{"compound": "trigonal HfVI6", "space_group": "P-31m, No. 162", "system": "u: 5.0, double counting: following, bands: pbesol, kelvin: 600", "method": "PBEsol+DMFT at 600 K with U = 5 eV", "magnetic ions' share of the states at the poorer edge of the gap by DMFT, taken as 0 if there is no gap or a wide band sets it [%]": 46}
{"compound": "tetragonal NiHf2N2", "space_group": "I4/mmm, No. 139", "system": "double counting: fixed, bands: pbesol, kelvin: 600", "method": "PBEsol+DMFT at 600 K with a fixed double counting", "magnetic ions' share of the states at the poorer edge of the gap by DMFT, taken as 0 if there is no gap or a wide band sets it [%]": 0.00}